{"formula": "barium iridium zinc oxide (Ba2IrZnO6)", "sg": "Fm-3m", "case": "at 12 GPa", "xc": "MS-B86bl", "remark": "not the ground state", "mean density of states in a window of roughly ±0.2 eV centred on E_F [states/eV per atom]": 0.205, "spin polarization around the Fermi energy [%]": 64.91, "maximum site-projected spin moment [μ_B]": 1.456}